First-principles data

| Compound | Functional | Remark | Upper limit of log10 k∞ (k∞ in s⁻¹) at 200 °C | Upper limit of log10 k∞ (k∞ in s⁻¹) at 300 °C | Upper limit of log10 k∞ (k∞ in s⁻¹) at 400 °C |
|---|---|---|---|---|---|
| gas-phase reaction AsMe2(NCO) → AsMe2 + NCO | a collision-limit estimate on CCSD(T)//PBE0-D3(BJ) | not checked against measurements | -18.8 | -12.3 | -7.8 |
| gas-phase reaction SnMe(OMe)3 → SnMe(OMe)2 + OMe | a collision-limit estimate on ωB97M(2)//PBE0-D3(BJ) | not checked against measurements | -16.5 | -10.2 | -5.8 |
| gas-phase reaction BCl3(NHMe2) → BCl3 + HNMe2 | a collision-limit estimate on ωB97M-V//PBE0-D3(BJ) | not checked against measurements | 4.1 | 6.6 | 8.4 |
| gas-phase reaction In(NEtMe) → In + NEtMe | a collision-limit estimate on ωB97M-V//PBE0-D3(BJ) | not checked against measurements; spin-orbit coupling is treated only roughly | -9.7 | -5.1 | -1.9 |